DFT results

r²SCAN run on amorphous Ga-Zn oxide (Ga:Zn = 1:5), Zn atom (bonded to 4 O; 2.30 Å from the defect) at an O vacancy (charge 0; the missing O was bonded to 1 Ga and 3 Zn; nearest metals Ga at 1.4 Å, Zn at 1.7 Å, Zn at 2.0 Å, Zn at 2.3 Å and Zn at 3.4 Å) (remark: such values missed their lab check; a learned potential made the glass; the sign means little, as η is near 1) finished: electric quadrupole interaction constant C_Q(⁶⁷Zn) = 21.5 MHz, EFG tensor asymmetry = 0.96
LAK on r²SCAN geometries run on In-Zn-O in the amorphous phase (In:Zn at. ratio 1:5), Zn atom (bonded to 5 O; to 4 O without the defect; 2.70 Å from the defect) at interstitial H (charge -1; as a hydroxyl; nearest metals Zn at 2.4 Å, Zn at 2.4 Å, Zn at 2.7 Å, Zn at 2.7 Å and Zn at 3.0 Å) (remark: such values missed their lab check; a learned potential made the glass; it may ionize in a larger cell; metals trap two of the electrons, and in HSE06 such forms are almost never as stable as charge +1; includes a lasting rearrangement of the glass; the sign means little, as η is near 1) finished: electric quadrupole interaction constant C_Q(⁶⁷Zn) = 21.0 MHz
HSE06 on r²SCAN geometries run on Ga-Zn-O in the amorphous phase (Ga:Zn at. ratio 1:1), Zn atom (bonded to 4 O; 3.52 Å from the defect) at interstitial H (charge +1; as a hydroxyl; nearest metals Zn at 2.5 Å, Ga at 2.5 Å, Ga at 2.5 Å, Ga at 2.6 Å and Zn at 2.8 Å) (remark: such values missed their lab check; a learned potential made the glass; includes a lasting rearrangement of the glass) finished: electric quadrupole interaction constant C_Q(⁶⁷Zn) = 19.4 MHz
LAK on r²SCAN geometries run on Ga-Zn-O in the amorphous phase (Ga:Zn at. ratio 1:2), Zn atom (bonded to 5 O at 1.90 to 2.45 Å), defect-free, quenched sample 4 (remark: such values missed their lab check; a learned potential made the glass) finished: electric quadrupole interaction constant C_Q(⁶⁷Zn) = 36.2 MHz
LAK on r²SCAN geometries run on In-Zn-O in the amorphous phase (In:Zn at. ratio 1:2), Zn atom (bonded to 4 O at 1.88 to 2.28 Å), defect-free, quenched sample 6 (remark: such values missed their lab check; a learned potential made the glass) finished: electric quadrupole interaction constant C_Q(⁶⁷Zn) = 33.7 MHz
LAK on r²SCAN geometries run on In-Zn-O in the amorphous phase (In:Zn at. ratio 1:3), Zn atom (bonded to 4 O; 3.96 Å from the defect) at an O vacancy with one H 3.4 Å away (charge -1; as H on metal; the missing O was bonded to 4 Zn; the metals nearest to the vacant site are In at 1.8 Å, Zn at 1.9 Å, Zn at 1.9 Å, Zn at 2.7 Å and Zn at 3.1 Å) (remark: such values missed their lab check; a learned potential made the glass; it may ionize in a larger cell; metals trap two of the electrons, and in HSE06 such forms are almost never as stable as charge +1) finished: electric quadrupole interaction constant C_Q(⁶⁷Zn) = 23.8 MHz
LAK on r²SCAN geometries run on amorphous phase of In-Ga-Zn-O with 5:1:6 cation stoichiometry, Zn atom (bonded to 3 O; to 4 O without the defect; 1.63 Å from the defect) at an O vacancy (charge 0; the missing O was bonded to 1 In, 1 Ga and 2 Zn; nearest metals Ga at 1.4 Å, Zn at 1.6 Å, Zn at 1.7 Å, In at 2.7 Å and Zn at 3.3 Å) (remark: such values missed their lab check; a learned potential made the glass) finished: electric quadrupole interaction constant C_Q(⁶⁷Zn) = 18.6 MHz
HSE06 on r²SCAN geometries run on amorphous phase of In-Ga-Zn-O with 1:3:6 cation stoichiometry, Zn atom (bonded to 4 O and 1 H; to 4 O without the defect; 2.22 Å from the defect) at an O vacancy with one H 4.0 Å away (charge -1; as H on metal; the missing O was bonded to 2 Ga and 2 Zn; the metals nearest to the vacant site are Ga at 1.3 Å, Zn at 1.8 Å, Zn at 2.0 Å, Zn at 3.1 Å and Ga at 3.6 Å) (remark: such values missed their lab check; a learned potential made the glass; metals trap two of the electrons, and in HSE06 such forms are almost never as stable as charge +1; includes a lasting rearrangement of the glass) finished: electric quadrupole interaction constant C_Q(⁶⁷Zn) = 22.1 MHz
LAK on r²SCAN geometries run on amorphous phase of In-Ga-Zn-O with 2:1:3 cation stoichiometry, Zn atom (bonded to 3 O; to 4 O without the defect; 2.77 Å from the defect) at an O vacancy (charge +2; the missing O was bonded to 1 Ga and 2 Zn; nearest metals Zn at 2.0 Å, Ga at 2.4 Å, Zn at 2.7 Å, Zn at 2.8 Å and Ga at 3.3 Å) (remark: such values missed their lab check; a learned potential made the glass; includes a lasting rearrangement of the glass) finished: electric quadrupole interaction constant C_Q(⁶⁷Zn) = 47.6 MHz